Simulation summary

With HISS, we obtain for trigonal Zr2Ni4ZnAl [P-3m1, #164] a calculated E_gap of 0.0 eV.
With HSE, we obtain for a neutral P interstitial in RhAgP2O8 [P-1] (36-atom cell, from the pure elements) (remark: doubtful: it includes the strain energy of another functional's geometry) a formation energy of -3.1 eV.
With r²SCAN, we obtain for Ta2AlC [R3m] a volume of 14 A^3/atom.
With BEEF-vdW, we obtain for tetragonal NbV3Ir4 [I4/mmm, #139] an average DOS within approximately ±0.4 eV of the Fermi level of 1.063 states/eV per atom.
Calculations on a two-dimensional structure of triclinic In2SiS2Se [P-1, #2] (2 layers) with HSE yield a calculated lowest direct band-gap energy E_dir of 2.153 eV.
With HSE, we obtain for the (11-20) surface of TiCoSi4 [R-3m] (5.4 Å film) a vacuum work function of 4.5 eV.
With SCAN, we obtain for Ca2RhN2 [I4/mmm] an average DOS within approximately ±0.2 eV of the Fermi level of 0.675 states/eV per atom.
Calculations on a neutral Nb monovacancy (V_Nb) in hexagonal TiNbCAs [P63mc, #186] (32-atom cell) with r²SCAN yield an average outward displacement of the defect's nearest neighbors of 0.084 angstrom and a maximum host-atom displacement of 0.096 angstrom.